Calculated properties

Q: What does r2SCAN ΔSCF give for iridium at an interstitial site (Ir_i) in baddeleyite-type hafnium oxide (charge +3, atom: Ir with 6 O at 2.03 to 2.17 Å and 2 Hf at 2.60 Å, part of the defect) (remark: such values missed their lab check, which had only other elements; the frozen core may make Ir's shifts too large)?
A: The core-level Ir 4f binding-energy shift (relative to Ir on Hf's site at charge -1) is 2.04 eV, the initial-state part of the Ir 4f shift (relative to Ir on Hf's site at charge -1) is 2.32 eV and the final-state (screening) part of the Ir 4f shift (relative to Ir on Hf's site at charge -1) is -0.28 eV.